Calculated properties

Task: estimate the r²SCAN result for InB<sub>2</sub>N<sub>2</sub>P (P3m1, no. 156).
Answer: density of states within about 0.4 eV of the Fermi level 0.040 states/eV per atom

Q: What does rev-vdW-DF2 give for InSbTe<sub>3</sub> (Cmm2, no. 35)?
A: The density of states within about 0.4 eV of the Fermi level is 0.390 states/eV per atom and the energy relative to the Cmc21 order is 20.64 meV/atom.

Q: What does HSE give for TiTa3Nb2Ru6 (P4mm)?
A: The density of states within about 0.4 eV of the Fermi level is 0.514 states/eV per atom.

Q: What does TM give for In<sub>5</sub>AlP<sub>5</sub>Bi (P3m1, no. 156)?
A: The density of states within about 0.4 eV of the Fermi level is 0.160 states/eV per atom.

Task: estimate the r²SCAN result for SnSi2O4 (Pmc21).
Answer: density of states within about 0.4 eV of the Fermi level 0.114 states/eV per atom

Q: What does LDA give for WMo<sub>2</sub>O<sub>8</sub> (P-3m1, no. 164) ((001) in-plane biaxial strain of +3%, no out-of-plane cell relaxation)?
A: The density of states within about 0.4 eV of the Fermi level is 0.311 states/eV per atom.

Q: What does GGA-PBEsol give for SmPtGe (Cmcm, no. 63)?
A: The density of states within about 0.4 eV of the Fermi level is 2.760 states/eV per atom and the largest spin moment on one atom is 5.511 μB.

Task: estimate the GGA-PBEsol result for LaYMnRh<sub>2</sub> (Pmmm, no. 47).
Answer: density of states within about 0.4 eV of the Fermi level 0.850 states/eV per atom, spin polarisation near the Fermi level -25.67 % and largest spin moment on one atom 3.430 μB

Task: estimate the r²SCAN result for Zr<sub>4</sub>In<sub>2</sub>AlGa (Cmmm, no. 65).
Answer: density of states within about 0.4 eV of the Fermi level 0.605 states/eV per atom

Task: estimate the r²SCAN+rVV10 result for Nb<sub>3</sub>Mo<sub>2</sub>WC<sub>2</sub>N<sub>4</sub> (Cm, no. 8).
Answer: density of states within about 0.4 eV of the Fermi level 0.289 states/eV per atom

Q: What does BEEF-vdW give for MgTi2O4 (Fd-3m) (-2.4% uniaxial strain along [111])?
A: The density of states within about 0.4 eV of the Fermi level is 0.621 states/eV per atom.

Task: estimate the MS-B86bl result for Sr<sub>2</sub>CaMgCu<sub>4</sub>Sb<sub>4</sub> (C2/m, no. 12) ((001) plane strained biaxially by +1%).
Answer: density of states within about 0.4 eV of the Fermi level 0.118 states/eV per atom

Task: estimate the rSCAN result for Zr<sub>5</sub>Sb<sub>4</sub> (P6<sub>3</sub>/mcm, no. 193) ((11-20) plane strained biaxially by -3%).
Answer: density of states within about 0.4 eV of the Fermi level 0.549 states/eV per atom

Q: What does HSE give for NbWAl10 (P312)?
A: The density of states within about 0.4 eV of the Fermi level is 0.242 states/eV per atom, the shear modulus (Hill average) is 97.72 GPa, the Young's modulus (Hill average) is 233.0 GPa, the elastic constant C11 is 244.9 GPa, the elastic constant C12 is 63.79 GPa and the elastic constant C13 is 61.44 GPa.

Task: estimate the BEEF-vdW result for MnPd9Au2 (P4/mmm).
Answer: density of states within about 0.4 eV of the Fermi level 1.099 states/eV per atom, spin polarisation near the Fermi level -4.67 % and largest spin moment on one atom 4.057 μB

Q: What does HSE give for Pt<sub>2</sub>Ni<sub>2</sub>AgRu<sub>3</sub> (Pmm2, no. 25)?
A: The density of states within about 0.4 eV of the Fermi level is 0.757 states/eV per atom.

Task: estimate the HSE result for InGaSe2 (R-3m).
Answer: density of states within about 0.4 eV of the Fermi level 0.152 states/eV per atom

Task: estimate the GGA-PBEsol result for ZrTa<sub>2</sub>Fe<sub>3</sub> (P4/mmm, no. 123) (AFM, alternating (110) planes).
Answer: density of states within about 0.4 eV of the Fermi level 0.986 states/eV per atom, largest spin moment on one atom 0.758 μB and energy relative to the ferromagnetic start 30.79 meV per Fe atom

Q: What does r²SCAN+rVV10 give for ZrNb<sub>2</sub>WSe<sub>8</sub> (Pmm2, no. 25) (with the lattice vectors of VNb<sub>2</sub>WSe<sub>8</sub>)?
A: The density of states within about 0.4 eV of the Fermi level is 0.504 states/eV per atom.

Task: estimate the r²SCAN-L result for MnCr<sub>2</sub>GeS<sub>6</sub> (R3, no. 146) (R3 site ordering, fraction of unlike pairs = 38%).
Answer: density of states within about 0.4 eV of the Fermi level 0.345 states/eV per atom, spin polarisation near the Fermi level 41.12 % and largest spin moment on one atom 4.128 μB

Task: estimate the LDA result for CaCo3CuB (P6/mmm, no. 191) (biaxial ε∥ = +1.5%, (0001) plane).
Answer: density of states within about 0.4 eV of the Fermi level 1.148 states/eV per atom, spin polarisation near the Fermi level -56.76 % and largest spin moment on one atom 0.814 μB

Task: estimate the GGA-PBEsol result for InAu2Sb (P21/m) (P21/m order with 60% unlike pairs).
Answer: density of states within about 0.4 eV of the Fermi level 0.408 states/eV per atom

Q: What does r²SCAN give for Zr<sub>4</sub>NO (I4<sub>1</sub>md, no. 109) (uniaxial strain ε = -3% along [001]) (remark: doubtful: the average over energy may be far from the value at the Fermi level itself, and can even change the other way)?
A: The density of states within about 0.4 eV of the Fermi level is 0.456 states/eV per atom.

Task: estimate the HSE result for Ta3Nb2Fe (Cmmm) (no spin).
Answer: density of states within about 0.4 eV of the Fermi level 0.703 states/eV per atom